Q: What does r2SCAN meta-GGA give for an additional Cl atom in a-TiSi (single cell, most stable site, neighbours Ti 2.35, 2.39, 2.49, 2.53, 2.67 Å) (remark: a most stable site has a host atom moved to another place, and a lower one may have been missed; a learned potential made the glass)?
A: The ω_min of the three Cl vibrational modes in the frozen-host approximation is 186 1/cm, the vibrational wavenumber of Cl in the frozen host (intermediate of three modes) is 239 1/cm and the ω_max of the three Cl vibrational modes in the frozen-host approximation is 332 1/cm.

Q: What does r2SCAN meta-GGA give for an extra Cl atom in amorphous Ta50C25N25 (in one cell, at the highest saddle of the easiest endless path, with nearby atoms Ta 2.29, Ta 2.32, C 2.40, Ta 2.41, C 2.54, C 2.59, N 2.59, C 2.62 Å away) (remark: a learned potential made the glass; no mode is imaginary here, as the unstable one also moves the host)?
A: The ω_min of the three Cl vibrational modes in the frozen-host approximation is 58 1/cm, the vibrational wavenumber of Cl in the frozen host (intermediate of three modes) is 386 1/cm and the ω_max of the three Cl vibrational modes in the frozen-host approximation is 487 1/cm.

Q: What does r2SCAN meta-GGA give for an additional Cl atom in a-Ti42C17N41 (in one cell, at the highest saddle of the easiest endless path, with nearby atoms C 1.89, Ti 2.39, Ti 2.48, Ti 2.63, Ti 2.98, Ti 3.04 Å away) (remark: a learned potential made the glass; no mode is imaginary here, as the unstable one also moves the host)?
A: The ω_min of the three Cl vibrational modes in the frozen-host approximation is 210 1/cm, the vibrational wavenumber of Cl in the frozen host (intermediate of three modes) is 264 1/cm and the ω_max of the three Cl vibrational modes in the frozen-host approximation is 314 1/cm.

Task: estimate the rev-vdW-DF2 result for the TS for Cl penetration into the Al/Ni-terminated NiAl(110) surface (1.4 Cl·nm⁻², surface ⇄ 2.15–4.3 Å subsurface, most stable sites) (remark: the saddle leads to a state with a displaced host atom).
Answer: frozen-host vibration frequency of the chlorine atom for the softer of its two modes transverse to the path 204 1/cm and upper transverse-mode frequency of chlorine in the rigid-lattice approximation 278 1/cm